Simulation summary

van der Waals stack of two oppositely oriented HfSe<sub>2</sub> monolayers in the AbC AcB arrangement, under a vertical pressure of 4 GPa, sites lettered from the bottom, anions in capitals by HSE06-D3(BJ) on r2SCAN+rVV10 geometries (remark: not checked against measurements) → electrostatic potential jump from the vacuum below to the vacuum above 74.2 mV
a bilayer of α-In2Se3-type Ga2Se3 (fourfold side down) midway between AbBcA BaAcB and AbBcA CbBaC stacking, sites lettered from the bottom, anions in capitals by HSE06-D3(BJ) on r2SCAN+rVV10 geometries (remark: not checked against measurements) → electrostatic potential jump from the vacuum below to the vacuum above -2612.9 mV
stack of α-In2Se3 (fourfold side down), α-In2Se3 (fourfold side up) and α-In2Se3 (fourfold side down) (bottom to top) in AbBcA BcAaB AbBcA stacking, sites lettered from the bottom, anions in capitals by HSE06-D3(BJ) on r2SCAN+rVV10 geometries (remark: not checked against measurements) → electrostatic potential jump from the vacuum below to the vacuum above -1398.8 mV, out-of-plane 2D polarisation (positive upwards) -12.385 pC/m
bilayer of H-WSTe (S-W-Te from the bottom) on MoSe2 midway between AbA BaB and AbA CbC stacking, sites lettered from the bottom, anions in capitals, strained to a common lattice by HSE06-D3(BJ) on r2SCAN+rVV10 geometries (remark: not checked against measurements) → electrostatic potential jump from the vacuum below to the vacuum above 1488.8 mV
Janus WSSe (S-W-Se from bottom to top) on monolayer WSe<sub>2</sub> with AbA BaB stacking, sites lettered from the bottom, anions in capitals, strained to a common lattice by rev-vdW-DF2 (remark: not checked against measurements) → electrostatic potential jump from the vacuum below to the vacuum above 635.9 mV, interlayer shear frequency ω<sub>S</sub> in the rigid-layer model 15.9 1/cm, interlayer breathing frequency ω<sub>LB</sub> in the rigid-layer model 28.1 1/cm
an antiparallel bilayer of PtSe2 on ZrS2 in AbC CbA stacking, sites lettered from the bottom, anions in capitals, strained to a common lattice by optB86b-vdW (remark: not checked against measurements) → electrostatic potential jump from the vacuum below to the vacuum above 245.3 mV
a 4-layer stack of WSe2 in AbA BcB AbA BcB stacking, sites lettered from the bottom, anions in capitals by HSE06-D3(BJ) on r2SCAN+rVV10 geometries (remark: not checked against measurements) → electrostatic potential jump from the vacuum below to the vacuum above -44.2 mV, out-of-plane 2D polarisation (positive upwards) -0.391 pC/m
5-layer stack of MoS2 in AbA BcB CaC AbA BaB stacking, sites lettered from the bottom, anions in capitals by HSE06-D3(BJ) on r2SCAN+rVV10 geometries (remark: not checked against measurements) → electrostatic potential jump from the vacuum below to the vacuum above -154.6 mV, out-of-plane 2D polarisation (positive upwards) -1.369 pC/m
parallel bilayer of PtS2 on GaS in AbbA AbC stacking, sites lettered from the bottom, anions in capitals, strained to a common lattice by optB86b-vdW (remark: not checked against measurements) → electrostatic potential jump from the vacuum below to the vacuum above -65.1 mV
5-layer stack of WS2 in AbA BaB AcA CaC AcA stacking, sites lettered from the bottom, anions in capitals by HSE06-D3(BJ) on r2SCAN+rVV10 geometries (remark: not checked against measurements) → electrostatic potential jump from the vacuum below to the vacuum above -50.0 mV, out-of-plane 2D polarisation (positive upwards) -0.443 pC/m
bilayer of WSSe (Se-W-S from the bottom) on MoSSe (S-Mo-Se from the bottom) in AbA CbC stacking, sites lettered from the bottom, anions in capitals, strained to a common lattice by HSE06-D3(BJ) on r2SCAN+rVV10 geometries (remark: not checked against measurements) → electrostatic potential jump from the vacuum below to the vacuum above 58.1 mV
van der Waals stack of two oppositely oriented PtSe<sub>2</sub> monolayers in the AbC AcB arrangement, sites lettered from the bottom, anions in capitals by r2SCAN+rVV10 (remark: not checked against measurements) → electrostatic potential jump from the vacuum below to the vacuum above 80.6 mV, mean on-site electrostatic potential of the top layer with respect to that of the bottom layer 71.4 mV, net number of electrons transferred per unit area from the lower layer to the upper layer -2.80 ×10¹² cm⁻²
antiparallel bilayer of SnSe2 on HfSe2 midway between AbC AcB and AbC BaC stacking, sites lettered from the bottom, anions in capitals, strained to a common lattice by optB86b-vdW (remark: not checked against measurements) → electrostatic potential jump from the vacuum below to the vacuum above -8.6 mV
an antiparallel bilayer of HfSe2 on GaSe in AbbA BaC stacking, sites lettered from the bottom, anions in capitals, strained to a common lattice by rev-vdW-DF2 (remark: not checked against measurements) → electrostatic potential jump from the vacuum below to the vacuum above -7.4 mV, interlayer shear frequency ω<sub>S</sub> in the rigid-layer model 10.4 1/cm, interlayer breathing frequency ω<sub>LB</sub> in the rigid-layer model 25.8 1/cm
3-layer stack of H-MoTe2 in AbA BcB AbA stacking, sites lettered from the bottom, anions in capitals by HSE06-D3(BJ) on r2SCAN+rVV10 geometries (remark: not checked against measurements) → electrostatic potential jump from the vacuum below to the vacuum above 0.0 mV, out-of-plane 2D polarisation (positive upwards) 0.000 pC/m
a bilayer of H-WSTe (Te-W-S from the bottom) on WSe2 midway between AbA BcB and AbA CaC stacking, sites lettered from the bottom, anions in capitals, strained to a common lattice by rev-vdW-DF2 (remark: not checked against measurements) → electrostatic potential jump from the vacuum below to the vacuum above -1305.0 mV
antiparallel-stacked heterobilayer of SnSe<sub>2</sub> atop GaSe with the stacking sequence AbbA BaC, sites lettered from the bottom, anions in capitals, strained to a common lattice by HSE06-D3(BJ) on r2SCAN+rVV10 geometries (remark: not checked against measurements) → electrostatic potential jump from the vacuum below to the vacuum above -41.2 mV
a bilayer of α-In2Se3-type In2S3 (fourfold side down) in AbBcA CaAbC stacking, sites lettered from the bottom, anions in capitals by optB86b-vdW (remark: not checked against measurements; rough, as the gap is nearly or fully closed; a layer's own planes slip at some shifts, so it may keep its form only by symmetry) → electrostatic potential jump from the vacuum below to the vacuum above -2596.4 mV, interlayer shear frequency ω<sub>S</sub> in the rigid-layer model 14.0 1/cm, interlayer breathing frequency ω<sub>LB</sub> in the rigid-layer model 26.1 1/cm